Simulation summary

formula  symmetry  case  method  calculated Eg [eV]
W4S5Se3  Pm  Pm order with 45% unlike pairs  GFN1-xTB (tight binding)  1.6